First-principles data

1T-SiTe2 (P-3m1) / rVV10 / average band velocity magnitude at EF 5.035 10⁵ m/s
Ag1 Cu2 Pt1 (I-4m2, no. 119) / LDA (VWN) (remark: doubtful) / average band velocity magnitude at EF 7.693 10⁵ m/s
Pd2 Ta1 (Immm, no. 71), +3.6% (001) biaxial strain, out-of-plane dimension fixed / PBEsol / average band velocity magnitude at EF 4.842 10⁵ m/s / E_strain 59.40 meV atom⁻¹ / mean in-plane stress σ∥ (positive = tensile) 15.78 GPa
Al1 Ga2 Ge1 (P4/mmm, no. 123) / HSE06 (remark: doubtful) / average band velocity magnitude at EF 11.57 10⁵ m/s
L12 TiPd3 / OFR2 / average band velocity magnitude at EF 2.235 10⁵ m/s
CsCl-type iron monosilicide / MS-B86bl (remark: doubtful) / average band velocity magnitude at EF 2.044 10⁵ m/s
Ga2 Pd1 Ru1 (P4/mmm, no. 123) / vdW-DF2 (remark: doubtful) / average band velocity magnitude at EF 5.197 10⁵ m/s
MgZr3 (Pm-3m) / PBEsol+SOC (remark: doubtful) / average band velocity magnitude at EF 2.257 10⁵ m/s